Calculated properties

Crystal  Symmetry  System  Theory  Result  experiment
Ag1 S1 Sc3  Pnma, No. 62  -  DFT-r2SCAN  density ρ 4.38 g/cm³; energy relative to the most stable decomposition products 58 meV/atom; E_coh 4.50 eV per atom; N(EF) 0.56 per eV per atom  -
ilmenite-type MgMnO3  -  -  r²SCAN+U+rVV10  density ρ 4.40 g/cm³; energy relative to the most stable decomposition products -11 meV/atom  -
1T-NbTe2  P-3m1, No. 164  nonmagnetic calculation  r²SCAN+rVV10  density ρ 7.10 g/cm³; E_coh 4.44 eV per atom; N(EF) 0.659 per eV per atom  NbTe2 (C2/m): density 7.6 g/cm³
PdZr23N12  Pmm2  no spin  DFT-r2SCAN  density ρ 6.82 g/cm³; E_coh 6.65 eV per atom; N(EF) 0.489 per eV per atom  -
ordered Hg0.2Cd0.8O  R-3m, No. 166  -  DFT-r2SCAN  density ρ 8.54 g/cm³; energy relative to the most stable decomposition products 7 meV/atom; E_coh 2.98 eV per atom  -
P4 Th1 Y3  Cmmm, No. 65  -  r²SCAN+rVV10  density ρ 5.54 g/cm³; energy relative to the most stable decomposition products 2 meV/atom; E_coh 6.06 eV per atom; N(EF) 0.21 per eV per atom  -
stannite-type Cu2CdGeTe4  -  -  DFT-r2SCAN  density ρ 5.96 g/cm³; energy relative to the most stable decomposition products 12 meV/atom; E_coh 2.96 eV per atom  density 6.05 g/cm³ (tetragonal)
Na1 Pd2 Te3  P-3m1, No. 164  -  r²SCAN+rVV10  density ρ 6.55 g/cm³; energy relative to the most stable decomposition products 39 meV/atom; E_coh 3.43 eV per atom; N(EF) 0.03 per eV per atom  -
Ga1 S2  P-1, No. 2  -  r²SCAN+rVV10  density ρ 3.34 g/cm³; energy relative to the most stable decomposition products 118 meV/atom; E_coh 3.62 eV per atom  -
Al2 Ca4 O11 Si2  C2, No. 5  -  r²SCAN+rVV10  density ρ 3.65 g/cm³; energy relative to the most stable decomposition products 22 meV/atom; E_coh 6.37 eV per atom  -
Cu4 Ge4 Y3  Immm, No. 71  -  r²SCAN+rVV10  density ρ 6.84 g/cm³; E_coh 4.84 eV per atom; N(EF) 0.388 per eV per atom  -
Ni5 Sr2 Zn12  R-3m, No. 166  -  DFT-r2SCAN  density ρ 7.19 g/cm³; energy relative to the most stable decomposition products 42 meV/atom; E_coh 2.56 eV per atom; N(EF) 0.47 per eV per atom  -